According to LDA+U, CdZnHg₂STe₃ in Amm2 has a mixing enthalpy with respect to Amm2 CdHg₃STe₃ and Amm2 CdZn₃STe₃ of 4.527 meV per atom.